DFT results

Compound  Symmetry  Method  Result
Ba₂Mo₃As₃  #187  DFT-r2SCAN  Ba 5p PDOS per atom integrated over occupied states 6.0; normalized first moment of the occupied Ba 5p projected density of states about E_F -14.30 eV; Mo 4d PDOS per atom integrated over occupied states 5.2; normalized first moment of the occupied Mo 4d projected density of states about E_F -2.70 eV; As 4s PDOS per atom integrated over occupied states 1.7; normalized first moment of the occupied As 4s projected density of states about E_F -11.01 eV
Zn₃MnS₄  #156  DFT-r2SCAN  Zn 3d PDOS per atom integrated over occupied states 10; VBM-referenced center of mass of the occupied Zn 3d partial DOS -6.40 eV; Mn 3d PDOS per atom integrated over occupied states 5.3; VBM-referenced center of mass of the occupied Mn 3d partial DOS -2.27 eV; S 3p PDOS per atom integrated over occupied states 5.2; VBM-referenced center of mass of the occupied S 3p partial DOS -2.86 eV
BaMn₂Am₂O₇  #139  r2SCAN+U  Am 5f PDOS per atom integrated over occupied states 6.2; normalized first moment of the occupied Am 5f projected density of states about E_F -0.95 eV; O 2p PDOS per atom integrated over occupied states 5.0; normalized first moment of the occupied O 2p projected density of states about E_F -3.97 eV
NaLi2Fe(CO3)(PO4)  P21  r2SCAN+U  O 2p PDOS per atom integrated over occupied states 5.0; VBM-referenced center of mass of the occupied O 2p partial DOS -4.50 eV
K₄CrBr₆  #15  r2SCAN+U+rVV10  K 3p PDOS per atom integrated over occupied states 6.0; VBM-referenced center of mass of the occupied K 3p partial DOS -13.59 eV; Cr 3d PDOS per atom integrated over occupied states 4.6; VBM-referenced center of mass of the occupied Cr 3d partial DOS -1.99 eV; Br 4p PDOS per atom integrated over occupied states 5.7; VBM-referenced center of mass of the occupied Br 4p partial DOS -2.83 eV
Ca₂CoScO₆  #14  r2SCAN+U  Co 3d PDOS per atom integrated over occupied states 6.7; VBM-referenced center of mass of the occupied Co 3d partial DOS -4.65 eV; Sc 3d PDOS per atom integrated over occupied states 1.3; VBM-referenced center of mass of the occupied Sc 3d partial DOS -2.47 eV; O 2p PDOS per atom integrated over occupied states 5.0; VBM-referenced center of mass of the occupied O 2p partial DOS -1.88 eV
Na₂Ni(C₅O₅)₂·6H₂O  #2  r2SCAN+U+rVV10  Ni 3d PDOS per atom integrated over occupied states 8.2; VBM-referenced center of mass of the occupied Ni 3d partial DOS -2.89 eV; H 1s PDOS per atom integrated over occupied states 0.4; VBM-referenced center of mass of the occupied H 1s partial DOS -7.73 eV; C 2p PDOS per atom integrated over occupied states 2.2; VBM-referenced center of mass of the occupied C 2p partial DOS -6.64 eV
Na₂Cu(SeO₄)₂  #2  r2SCAN+U  Cu 3d PDOS per atom integrated over occupied states 9.2; VBM-referenced center of mass of the occupied Cu 3d partial DOS -3.17 eV; Se 4p PDOS per atom integrated over occupied states 1.4; VBM-referenced center of mass of the occupied Se 4p partial DOS -5.46 eV; O 2p PDOS per atom integrated over occupied states 4.9; VBM-referenced center of mass of the occupied O 2p partial DOS -2.42 eV